crystal, symmetry, theory, remark, result
Al5Mo, #182, GGA-PBEsol, -, c33 284.4 GPa; c44 108.2 GPa; Hill-averaged Poisson ratio 0.188; polycrystalline P-wave velocity 7.862 km s⁻¹; polycrystalline transverse sound velocity 4.872 km s⁻¹; Debye temperature (elastic) 646.1 K
VZnO3, #63, r²SCAN, -, lowest zone-center optical phonon frequency (negative if imaginary) 80.98 cm-1
CuGePS, #160, PET-OMAD-S (machine-learned potential), without LO-TO splitting, ω_max(Γ) 398 cm-1
AuCu3Sb8, #12, r²SCAN, -, mean Cu–neighbor distance (6 nearest neighbors) 2.660 Å; mean Au–neighbor distance (6 nearest neighbors) 2.769 Å